DFT results

According to HSE, extra H atom at an interstitial site near the amorphous HfO₂/amorphous SiO₂ interface (amorphous HfO₂ layer, 0.1 Å away from interface 1, bonded to 1 oxygen when the charge is +1 and to 1 silicon when it is -1, Fermi level at the top of the valence band of amorphous HfO₂, with respect to H₂ molecules) (remark: one site in one model; the H stays a proton, with its electrons on the stack's own atoms; not checked against measurements) has a formation energy (charge 0) of 2.15 eV.
According to GGA-PBEsol, tetragonal MoSi₂(110) ∥ 3C-SiC(111) (Si-terminated) coincidence interface with Cu on an Si site (1 solute per 0.71 nm², 4:9 surface unit cell match, twist angle 0.1°, SiC strain -2% and -2.3%) (remark: not checked against measurements; an idealized interface, with no sites tried inside the SiC) has a segregation energy from a substitutional site in bulk MoSi2 (negative if bound) (most stable site) of -0.19 eV.
According to rev-vdW-DF2, an ordered monolayer of the thiol C10H5F17S (R-SH → RS* + H*, R = 1H,1H,2H,2H-perfluorodecyl, H* on a surface anion) on bare monoclinic ZrO₂(001) substrate (areal density 1.86 nm⁻², 1-molecule supercell) (remark: this kind of calculation missed its lab check; such tilts were far too large) has a tilt of the tails from the surface normal of 64 degrees.
At the r²SCAN level, Cl on C's site next to Ti on Si's site in 4H-SiC (P63mc) (4H polytype, charge +3, on the C site with 4 Si at 1.89 Å and the Si site with 4 C at 1.88 to 1.89 Å, atom: Ti with 4 C at 1.96 to 2.18 Å, 1 Cl at 2.53 Å and 3 Si at 2.59 Å, part of the defect) shows a Bader charge of Ti (ground state) of 1.71 e.
At the GGA-PBEsol level, the band of the bend of OH bonded to Si (mixed with the Si-O stretch of OH bonded to Si; motion of the slab's own bonds; the lower in wavenumber of 2 such; one mode per cell) at the reacting site after the step O-H* + Si(nPr)(OMe)3 → O-Si(OMe)3* + C3H8 on SiO₂ (amorphous, surface OH: 4.1 nm⁻²) (supercell cross-section 1.5 nm²) (remark: not checked against measurements; one small patch, and a learned potential made the glass; the product may have lower forms; rough, from few k-points) shows an infrared intensity (per cell, summed over both in-plane directions) of 5.9 km/mol.
At the harmonic transition-state theory on rev-vdW-DF2 level, the conversion of Ru(cyclo[CCHCHCHCH])* to Ru* and cyclo[CCHCHCHCH]* on RuAl(110) with both Al and Ru in the terminating layer (remark: this method missed its lab check on barriers; an adsorbate's ring lies on the surface, and has nearly left its metal; no saddle, and the path may rise further) shows a log10 of the forward rate constant in s⁻¹ (200 °C) of -3.9, a log10 of the forward rate constant in s⁻¹ (300 °C) of -0.8 and a log10 of the forward rate constant in s⁻¹ (400 °C) of 1.3.
According to r2SCAN ΔSCF on r2SCAN+rVV10 geometries, a Cl atom (bonded to W; Cl-W 2.30 Å) of intact adsorbed WOCl4 on Ir(111), with a quarter layer of O in fcc hollows (2×2) (coverage 0.98 per nm²) (remark: its lab check passed, but had no case like this; partly dissociated, with a bond stretched by over 18%; at best metastable, as a reacted form is lower; a bond of the surface opens) has a core-level Cl 2p3/2 binding energy (from the Fermi level, calibrated to one measured line) of 197.63 eV.
According to HSE, Hf incorporated on the Y sublattice in bixbyite Y₂O₃ (Y sublattice position coordinated by 6 O atoms, mean separation 2.28 Å, total spin magnetization 1 μB (charge state 0), 0 μB (charge state -1), metastable state of the -1 defect) (remark: a lower electronic state was found; the host also self-traps holes; such energies were too low in their lab check) has a vertical emission energy if radiative (hole capture at charge -1) of 4.68 eV.
At the LDA level, the polar Pca2₁ phase of Hf₀.₅Zr₀.₅O₂ with 12.5 cat.% Sc and compensating vacancies on 3.12% of O sites ((001) film, -2% biaxial strain, Hf₁₄Zr₁₄Sc₄O₆₂ SQS cell, homogeneous polarization switching via the tetragonal phase) (remark: the same calculation in r2SCAN+rVV10 missed its lab check; the polar phase is strongly distorted; real films switch at far lower fields) shows an intrinsic coercive field from the path's steepest slope (forward) of 9.7 MV/cm and an intrinsic coercive field from the path's steepest slope (backward) of 7.8 MV/cm.
According to PBE0-D3(BJ)/SMD//B3LYP-D4, the reaction of H₃PO₄ with SiF₃–OSiH₃ (model compound for SiO₂) that cleaves the Si–O linkage in aqueous solution (4 additional explicit H₂O, etchant at 1 mol L⁻¹, associative reaction path) (remark: this method missed its lab check; the change with temperature is unreliable) has a log10 of the Eyring rate per bond in s⁻¹ (80 °C, 1 mol/L of etchant) of 4.1 and a log10 of the Eyring rate per bond in s⁻¹ (160 °C, 1 mol/L of etchant) of 3.7.
According to LC-ωPBE-D3(BJ)/SMD//B3LYP-D4, cleavage of Si-O in Si(OH)₃-OC(O)CH₃ (cluster model for deposited SiO₂) by anionic OH⁻, in water (3 additional explicit H₂O, etchant at 1 mol L⁻¹, associative reaction path) (remark: this method missed its lab check) has a Gibbs energy of the reactant complex relative to the separated reactants (25 °C) of -15.0 kJ/mol, a Gibbs energy of the first transition state relative to the separated reactants (Si-O forms and 2 H transfers, 25 °C) of 36.2 kJ/mol, a Gibbs energy of the intermediate relative to the separated reactants (adduct, 25 °C) of -24.1 kJ/mol, a Gibbs energy of the second transition state relative to the separated reactants (Si-O breaks, 25 °C) of -18.0 kJ/mol and a Gibbs energy of the product complex relative to the separated reactants (25 °C) of -63.1 kJ/mol.
At the harmonic transition-state theory on r2SCAN+rVV10//rev-vdW-DF2 level, the reaction TiCp2(NH)* + H* → TiCp(NH)* + CpH* on N/Ti-terminated TiN(100) (remark: the same calculation in rev-vdW-DF2 missed its lab check on barriers; only an estimate, as no saddle converged) shows a log10 of the forward rate constant in s⁻¹ (200 °C, per site at unit coverages) of 3.2, a log10 of the forward rate constant in s⁻¹ (300 °C, per site at unit coverages) of 5.1, a log10 of the forward rate constant in s⁻¹ (400 °C, per site at unit coverages) of 6.4 and a log10 of the backward rate constant in s⁻¹ (300 °C, per site at unit coverages) of 10.1.
At the LDA + Kubo-Greenwood on PBEsol geometries level, Ti₄₈Al₁₂O₄₀ with an amorphous structure (rapidly cooled from the melt, vibrations excluded) (remark: the same calculation in r2SCAN missed its lab check on glasses; the true value may be far higher, owing to localization; a learned potential made the glass) shows a residual resistivity of 293 μΩ cm.
According to HSE06 + one-dimensional multiphonon theory, N incorporated on the O sublattice in bixbyite In₂O₃ (net magnetization 1 μB (q = 0), 0 μB (q = -1)) (remark: depends on where the coupling is taken; such values missed their lab check badly, and real capture can be far faster) has a direct multiphonon capture cross-section at 300 K (electron capture at charge 0) of 4.3e-20 cm², a direct multiphonon capture cross-section at 150 K (electron capture at charge 0) of 4.1e-20 cm², a direct multiphonon capture cross-section at 450 K (electron capture at charge 0) of 4.2e-20 cm², a direct multiphonon capture coefficient at 300 K (electron capture at charge 0) of 1.1e-12 cm³/s and an activation energy of the capture cross-section near 300 K (electron capture at charge 0) of 0.00 eV.
According to PBEsol on rescaled r2SCAN geometries, interstitial I in Ni2Al3 (P-3m1) (most stable site, I taken from HI with release of H2) (remark: not checked against measurements; the lowest interstitial has a host atom off its site, which may take a high barrier to reach; in the undisturbed crystal it would dissolve less, bind to vacancies much more strongly and perhaps move faster) has a solution energy (without zero-point energy) of 3.82 eV and a solution energy (with zero-point energy from r2SCAN) of 3.84 eV.
According to B3LYP-D4/C-PCM with 12 explicit outer waters, the aqueous species Ti(C₆H₄O₂)(H₂O)₄⁺ (octahedral, doublet, ligand bound by 2 phenolic O; ligand, in any protonation state: catecholate) has a mean bond length from Ti to the ligand's phenolic O of 2.010 Å, a mean bond length from Ti to water of 2.101 Å, a number of hydrogen bonds donated to the outer waters of 8 and a number of hydrogen bonds accepted from the outer waters of 4.
At the r²SCAN level, La incorporated on the B sublattice in c-BN (charge state +2) shows a distance from La to N (the nearest N) of 1.91 Å, a stretching force constant between La and N (the nearest N) of 24.0 eV/Å², a distance from La to N (the 2nd to 4th nearest N) of 2.06 Å and a stretching force constant between La and N (the 2nd to 4th nearest N) of 19.3 eV/Å².
At the r2SCAN + T-matrix and Boltzmann transport level, Sb incorporated on the In sublattice in GaInZnO₄ (No. 160) (ordered host, 1×10²⁰ defects per cm³ in charge state +2, excluding free-carrier scattering) (remark: this method missed its lab check on dopants that give free carriers; the defect's scattering is probably a little low; the real, disordered material conducts heat much less well) shows a lattice thermal conductivity at 300 K (along c) of 16.0 W/(m K).
At the r2SCAN with semicore states level, an In atom (bonded to 6 O at 2.11 to 2.63 Å) in amorphous InZnO_x (In/Zn = 5/1) (melt-quench model no. 5, without defects) (remark: such values missed their lab check, which had only other elements; a learned potential made the glass) shows a quadrupole coupling C_Q of ¹¹⁵In of 123 MHz.
According to rev-vdW-DF2, the reaction MoCl5* → MoCl4* + Cl* on Mo/Si-terminated tetragonal MoSi2(110) has a Mo-Cl distance in the transition state (breaking bond) of 3.73 Å, a magnitude of the transition state's imaginary frequency (rigid slab) of 50 cm-1, a net Bader charge on the adsorbate in the transition state of -1.37 e and a zero-point correction to the forward barrier of -0.01 eV.
According to PBE0-D3(BJ)/SMD//B3LYP-D4, wet-chemical oxidation of the Ge–Ge bond in the germanium model GeH(GeH₃)₂-GeH₃ with aqueous H₂SO₅ as the oxidant (3 extra waters included explicitly, relative to the preassociated etchant at 1 M, single-step oxidation path) (remark: this method missed its lab check; the change with temperature is unreliable; B3LYP-D4 and ωB97M-V disagree, so the saddle may be misplaced; ωB97M-V's barriers for Ge and SiGe are far above those from measured etch rates) has a log10 of the Eyring rate per bond in s⁻¹ (80 °C, 1 mol/L of preassociated etchant) of -5.7 and a log10 of the Eyring rate per bond in s⁻¹ (130 °C, 1 mol/L of preassociated etchant) of -4.5.
At the optB88-vdW on rev-vdW-DF2 geometries level, an ordered monolayer of the amine C18H39N (R-NH2 → RNH2*, R = octadecyl) on bare Pt(111) substrate (remark: this kind of calculation missed its lab check) shows a packing density with the lowest energy per molecule (out of 3.75, 4.28 and 5) of 3.75 molecules/nm².
At the r²SCAN level, O-site F in amorphous Ga-Zn mixed oxide ([Ga]:[Zn] = 5:1) (mean of the values at the individual sites) (remark: a learned potential made the glass; not checked against measurements) shows a Fermi level, counted upwards from the conduction band minimum, at which the ion takes two electrons and parts into a neutral O vacancy and a distant ion (charge +1) of 0.14 eV.
According to ωB97M-V/C-PCM//B3LYP-D4, Si–Si bond oxidation by H₂O₂ in water (SiF₃-Si(GeH₃)₃ cluster model of SiGe) (3 extra explicit H2O, [etchant] = 1 M, multistep oxidation pathway) (remark: this method missed its lab check; the change with temperature is unreliable) has a log10 of the Eyring rate per bond in s⁻¹ (80 °C, 1 mol/L of etchant) of 0.1.